{"formula": "cubic ScZrRuCu", "sg": "F-43m, No. 216", "xc": "sX-LDA", "calculated band gap [eV]": 0.00}